Computed values

[r²SCAN molecular dynamics] Si0.5Ge0.5(100) with Si–Ge dimers carrying OH on the Si and H on the Ge, the Si end alternating from side to side along the row, recoil ejection of Si(OH) from the surface, Si(OH) kicked collectively along the outward normal, 2 Si–Si + 1 Si–Ge bonds to the surface, Si depth 2.18 Å below the top atom, cell area 1.22 nm², 0 K (remark: not checked against measurements): estimated outward kinetic energy E_k retained by Si(OH) after ejection by a recoil of 8.413 eV = 0.27 eV, estimated outward kinetic energy E_k retained by Si(OH) after ejection by a recoil of 8.876 eV = 0.81 eV